With derived from the RPA on formation and cohesion (on PBEsol's orbitals), we obtain for Ni2In3 (space group P-3m1) a RPA-calculated compound formation energy ΔEf per In of -0.37 eV.